* an O vacancy near the interface of amorphous Al2O3 on amorphous In3GaZn2O8, 0.4 Å into the amorphous In3GaZn2O8 from interface 1: HISS (remark: one site in one model; shallow levels aren't counted; a lower structure may be missing) stable charge state across the a-In₃GaZn₂O₈ band gap 2 e